First-principles data

Compound & System & Functional & Remark & Electron affinity (EA) [eV] \\
\hline
ordered Mg$_{0.5}$Cd$_{0.5}$Cl$_{2}$ & sheet, biaxial strain ε$_{∥}$ = -0.75% & PBEsol & - & 3.5 \\
PtSe$_{2}$ & sheet, uniaxial strain ε$_{yy}$ = +2%, y in-plane and ⊥ shortest lattice vector & HSE06@PBE & - & 4.2 \\
ordered MoS$_{0.5}$Se$_{1.5}$ & sheet & HSE06@PBE & doubtful & 3.3 \\
Sc$_{2}$SeTe$_{2}$ & sheet, uniaxially strained in-plane by +3%, normal to a shortest lattice vector, remaining dimensions unchanged & PBEsol & - & 4.7 \\
Sn$_{3}$Se$_{5}$S & sheet, biaxial strain ε$_{∥}$ = +2% & HSE06@PBE & doubtful & 5.1 \\
ordered W$_{0.5}$Mo$_{0.5}$Se$_{2}$ & sheet & RPBE & - & 3.7 \\
Hf$_{2}$TiS$_{3}$Se$_{3}$ & sheet & SCAN & - & 5.4 \\
Mg$_{2}$SiSe$_{6}$S & sheet, biaxial strain ε$_{∥}$ = +0.75% & PW91 & doubtful: the cells may differ in a second way, such as a distortion that only some of them made, so their differences needn't come from the stated change & 5.2 \\
BAs & sheet & HSE06@PBE & - & 3.9 \\
ordered MoSe$_{0.5}$Te$_{1.5}$ & sheet, uniaxially strained in-plane by +1%, normal to a shortest lattice vector, remaining dimensions unchanged & optB88-vdW & doubtful & 3.9 \\
Pt3S3Te2Se & sheet, -1% biaxial strain in its plane & r2SCAN+rVV10 & doubtful & 4.0 \\
Bi2 S1 Se1 Te1 & nanosheet & PBE & doubtful & 4.6 \\
GeSb$_{2}$SeTe$_{3}$ & sheet, biaxial strain ε$_{∥}$ = +4% & r2SCAN & doubtful & 4.5 \\
HfSSe & sheet & PW91 & - & 5.0 \\
Bi$_{2}$InSbTe$_{6}$ & sheet & PBE+D4 & doubtful & 4.6 \\
SnAsSe$_{3}$ & sheet, uniaxial strain ε$_{yy}$ = +4.8%, y in-plane and ⊥ shortest lattice vector & PBEsol & - & 4.6 \\
GeS & sheet & PBE+SOC & - & 3.2 \\
SnSSe & sheet, uniaxial strain ε$_{yy}$ = +0.75%, y in-plane and ⊥ shortest lattice vector & HSE06@PBE & doubtful & 5.3 \\
Pt$_{3}$SeS$_{5}$ & sheet & PBE & doubtful & 4.6 \\
AsTeCl & sheet & PBEsol & - & 4.2 \\
MnTiCl6 & sheet, +2.4% biaxial strain in its plane & PBEsol & - & 5.7 \\
ordered GaSe$_{0.75}$S$_{0.25}$ & sheet & PBEsol & doubtful & 3.8 \\
TiPtSe4 & sheet, on the lattice of SnPtSe4 & PBE & - & 5.4 \\
InSe & sheet, +0.75% biaxial strain in its plane & PBE & - & 4.7 \\
ordered SnS$_{0.5}$Se$_{0.5}$ & sheet, lattice parameters set to Ge$_{2}$SSe values & PBE & doubtful: it relaxed to a cell whose proportions differ from the given one's by over 8% & 3.4 \\
BiSbTe$_{3}$ & sheet, biaxial strain ε$_{∥}$ = +6% & PBE & - & 5.2 \\
MoWS3Se & sheet & PBE & doubtful & 4.2 \\
MoTe$_{2}$ & sheet, biaxial strain ε$_{∥}$ = -1% & LDA & - & 3.8 \\
PbI2 & sheet & LDA & - & 4.0 \\
PbCl$_{2}$ & sheet & LDA & - & 4.5 \\
SnPtSe$_{4}$ & sheet, uniaxial strain ε$_{yy}$ = -1.2%, y in-plane and ⊥ shortest lattice vector & r2SCAN & - & 4.7 \\
GeBiSbTe₄ & two-dimensional (2D) nanosheet, εyy = +4%, other strain components zero, y in-plane and ⊥ shortest lattice vector & LDA & - & 4.7 \\